Simulation summary

β-lithium metatitanate
functional: r2SCAN+U, harmonic
lowest optical phonon frequency at Γ from r2SCAN+U (negative if imaginary): 91 1/cm
ω_max(Γ) (r2SCAN+U, no LO-TO splitting): 737 1/cm
lowest vibrational frequency among modes that double the unit cell (r2SCAN with Hubbard U, negative for an unstable mode): 64 1/cm
largest imaginary phonon frequency (r2SCAN+U, reported as negative, 0 if none): 0 1/cm
maximum phonon frequency (r2SCAN+U): 775 1/cm
average vibrational frequency from r2SCAN with a Hubbard U correction: 387 1/cm